formula	symmetry	system	theory	remark	result
beta-gallium oxide	C2/m	vacancy on the oxygen sublattice paired with a lithium-on-gallium substitution, Ga site with 4 O neighbours at a mean 1.84 Å and O site with 3 Ga neighbours at a mean 1.91 Å, magnetic moment 1 μ_B at q = +1 and 0 μ_B at q = 0	DFT-HSE06	-	mass-weighted displacement ΔQ between charge states +1 and 0 2.49 amu^½ Å; largest single-atom relaxation between charge states +1 and 0 0.22 Å
fluorinated (110) face of rutile-phase SnO2 carrying 9.3 fluorine atoms per square nanometer	-	top Sn atom (originally bonded to 5 O and 1 F) carrying 1 dmae (the surface has 1 F fewer; dmae = 2-dimethylaminoethoxide), periodic surface cell, 1.29 nm² in area	r2SCAN+rVV10	a ligand is more a radical than an anion; a state may be metastable; its electronic state is in doubt; sensitive to the slab's thickness	Bader charge q of the tin atom 2.60 e; total Bader charge of the ligands 0.10 e; outward displacement Δz of the tin atom 0.00 Å; shortest Sn–surface bond length 2.07 Å; number of surface atoms still bonded to the Sn atom 5
conversion of adsorbed CH3CH2I to adsorbed CH2CH2I plus adsorbed hydrogen on Ru(0001) covered beforehand by 1.3 COD per nm²	-	1.59 nm² cell, cod: 1,5-cyclooctadiene	rev-vdW-DF2	the saddle is mainly another motion than the bond's breaking; a reactant or product has no intact minimum; further bonds break past the saddle	d(C–H) at the transition state for the bond being cleaved 1.15 Å; imaginary frequency of the transition state (magnitude, rigid slab) 105 cm^-1; net QTAIM charge on the adsorbate in the transition state -0.10 e; ZPE correction to the forward barrier -0.07 eV
In-Ga-Zn oxide (amorphous, 2:1:1 metal atomic ratio)	-	In atom (neighbours O at 2.05, 2.12, 2.12 and 2.14 Å; nearest metal Ga at 2.97 Å; 1.92 Å from the defect) at an O vacancy with one H 3.2 Å away (charge 0; as H on metal; the missing O was bonded to 2 Ga and 1 Zn; the metals nearest to the vacant site are Ga at 1.8 Å, In at 1.9 Å, Zn at 1.9 Å, Ga at 3.2 Å and Ga at 3.3 Å)	DFT-r2SCAN	a learned potential made the glass; this form is never the stable one in HSE06	local s spin magnetization inside the PAW sphere 0.024 electrons; l = 1 projected spin population in the atom's PAW augmentation sphere 0.034 electrons; net spin of d character in the atom's projector augmented-wave sphere 0.016 electrons